Simulation summary

[rev-vdW-DF2+U] spinel MgV2O4, [001] axis strained uniaxially by +1.6% (remark: not the ground state): calculated band gap = 0.00 eV
[HSE06] Fr2NaGaClF5 in I4mm: calculated band gap = 5.77 eV